IrRh₂Co₄ (Imm2) / PBEsol / density of states N(E) averaged over approximately E_F ± 0.4 eV 1.343 states/eV per atom / spin polarization ratio near the Fermi energy -18.19 % / maximum local spin moment 1.725 Bohr magnetons / ΔH_mix relative to Ir₃Co₄ (Imm2) and Rh₃Co₄ (Imm2) -2.906 meV per atom
Hf₂Ge (I4/mcm), yttrium atom occupying a hafnium lattice site, 1/16 substitution / HSE12s / density of states N(E) averaged over approximately E_F ± 0.4 eV 0.371 states/eV per atom
CoIrGeSi3 (Cm) / optB88-vdW / density of states N(E) averaged over approximately E_F ± 0.4 eV 0.345 states/eV per atom
MnRh₂Ga (Fm3̄m), cobalt atom occupying a manganese lattice site, 1/8 substitution / PBEsol / density of states N(E) averaged over approximately E_F ± 0.4 eV 0.658 states/eV per atom / spin polarization ratio near the Fermi energy 48.62 % / net magnetic moment of the simulation cell (spin only) 31.92 Bohr magnetons / maximum local spin moment 3.467 Bohr magnetons